Relaxed structures from a DFT study of CHC(O)O adsorbed on Ir(100)

They can include metastable forms and reference structures, such as a clean host or a free molecule. Learned potentials proposed many of the starting structures, and made any amorphous part.

A slab (C2HIr80O2), relaxed in rev-vdW-DF2 with the first 48 atoms held:
85
Lattice="10.9144 0 0 0 10.9144 0 0 0 25" pbc="T T F"
Ir 0 0 6
Ir 2.729 0 6
Ir 5.457 0 6
Ir 8.186 0 6
Ir 0 2.729 6
Ir 2.729 2.729 6
Ir 5.457 2.729 6
Ir 8.186 2.729 6
Ir 0 5.457 6
Ir 2.729 5.457 6
Ir 5.457 5.457 6
Ir 8.186 5.457 6
Ir 0 8.186 6
Ir 2.729 8.186 6
Ir 5.457 8.186 6
Ir 8.186 8.186 6
Ir 1.364 1.364 7.929
Ir 4.093 1.364 7.929
Ir 6.822 1.364 7.929
Ir 9.55 1.364 7.929
Ir 1.364 4.093 7.929
Ir 4.093 4.093 7.929
Ir 6.822 4.093 7.929
Ir 9.55 4.093 7.929
Ir 1.364 6.822 7.929
Ir 4.093 6.822 7.929
Ir 6.822 6.822 7.929
Ir 9.55 6.822 7.929
Ir 1.364 9.55 7.929
Ir 4.093 9.55 7.929
Ir 6.822 9.55 7.929
Ir 9.55 9.55 7.929
Ir 0 0 9.859
Ir 2.729 0 9.859
Ir 5.457 0 9.859
Ir 8.186 0 9.859
Ir 0 2.729 9.859
Ir 2.729 2.729 9.859
Ir 5.457 2.729 9.859
Ir 8.186 2.729 9.859
Ir 0 5.457 9.859
Ir 2.729 5.457 9.859
Ir 5.457 5.457 9.859
Ir 8.186 5.457 9.859
Ir 0 8.186 9.859
Ir 2.729 8.186 9.859
Ir 5.457 8.186 9.859
Ir 8.186 8.186 9.859
Ir 1.364 1.369 11.823
Ir 4.091 1.367 11.818
Ir 6.822 1.362 11.82
Ir 9.552 1.367 11.818
Ir 1.364 4.086 11.817
Ir 4.106 4.097 11.836
Ir 6.822 4.098 11.824
Ir 9.537 4.097 11.836
Ir 1.364 6.823 11.811
Ir 4.104 6.81 11.829
Ir 6.822 6.829 11.828
Ir 9.539 6.81 11.829
Ir 4.083 9.549 11.803
Ir 9.56 9.549 11.803
Ir 1.364 9.551 11.814
Ir 6.822 9.552 11.809
Ir 2.731 2.723 13.643
Ir 10.912 2.723 13.643
Ir 0.02 5.459 13.638
Ir 2.708 5.459 13.638
Ir 0.001 8.19 13.637
Ir 2.728 8.19 13.637
Ir 5.452 8.209 13.631
Ir 8.191 8.209 13.631
Ir 2.73 10.912 13.636
Ir 5.453 10.899 13.628
Ir 8.19 10.899 13.629
Ir 10.913 10.912 13.636
Ir 5.46 2.714 13.705
Ir 8.183 2.714 13.705
Ir 5.38 5.473 13.7
Ir 8.263 5.472 13.701
O 6.82 5.356 15.222
C 6.822 2.892 15.272
H 6.823 2.048 15.974
C 6.822 4.172 16.019
O 6.826 4.298 17.212

A slab (C2HIr80O2), relaxed in rev-vdW-DF2 with the first 48 atoms held:
85
Lattice="10.9144 0 0 0 10.9144 0 0 0 25" pbc="T T F"
Ir 0 0 6
Ir 2.729 0 6
Ir 5.457 0 6
Ir 8.186 0 6
Ir 0 2.729 6
Ir 2.729 2.729 6
Ir 5.457 2.729 6
Ir 8.186 2.729 6
Ir 0 5.457 6
Ir 2.729 5.457 6
Ir 5.457 5.457 6
Ir 8.186 5.457 6
Ir 0 8.186 6
Ir 2.729 8.186 6
Ir 5.457 8.186 6
Ir 8.186 8.186 6
Ir 1.364 1.364 7.929
Ir 4.093 1.364 7.929
Ir 6.822 1.364 7.929
Ir 9.55 1.364 7.929
Ir 1.364 4.093 7.929
Ir 4.093 4.093 7.929
Ir 6.822 4.093 7.929
Ir 9.55 4.093 7.929
Ir 1.364 6.822 7.929
Ir 4.093 6.822 7.929
Ir 6.822 6.822 7.929
Ir 9.55 6.822 7.929
Ir 1.364 9.55 7.929
Ir 4.093 9.55 7.929
Ir 6.822 9.55 7.929
Ir 9.55 9.55 7.929
Ir 0 0 9.859
Ir 2.729 0 9.859
Ir 5.457 0 9.859
Ir 8.186 0 9.859
Ir 0 2.729 9.859
Ir 2.729 2.729 9.859
Ir 5.457 2.729 9.859
Ir 8.186 2.729 9.859
Ir 0 5.457 9.859
Ir 2.729 5.457 9.859
Ir 5.457 5.457 9.859
Ir 8.186 5.457 9.859
Ir 0 8.186 9.859
Ir 2.729 8.186 9.859
Ir 5.457 8.186 9.859
Ir 8.186 8.186 9.859
Ir 1.364 1.366 11.816
Ir 4.084 1.36 11.807
Ir 6.822 1.367 11.812
Ir 9.559 1.361 11.807
Ir 1.364 4.084 11.812
Ir 4.107 4.095 11.839
Ir 6.822 4.104 11.831
Ir 9.536 4.095 11.839
Ir 1.364 6.829 11.804
Ir 4.106 6.81 11.827
Ir 9.537 6.81 11.827
Ir 6.822 9.549 11.806
Ir 1.364 9.554 11.812
Ir 4.085 9.551 11.805
Ir 9.558 9.551 11.805
Ir 6.822 6.802 11.861
Ir 0 0 13.634
Ir 2.729 0 13.634
Ir 2.733 2.72 13.641
Ir 10.911 2.72 13.641
Ir 0.033 5.458 13.63
Ir 2.695 5.458 13.63
Ir 0.003 8.192 13.635
Ir 2.725 8.192 13.635
Ir 5.451 8.223 13.634
Ir 8.192 8.223 13.634
Ir 5.455 10.91 13.628
Ir 8.188 10.91 13.628
Ir 5.467 2.706 13.701
Ir 8.176 2.706 13.701
Ir 5.363 5.502 13.731
Ir 8.28 5.502 13.731
C 6.822 3.153 15.213
C 6.822 4.616 15.569
O 5.695 5.245 15.758
O 7.949 5.245 15.758
H 6.822 2.481 16.084
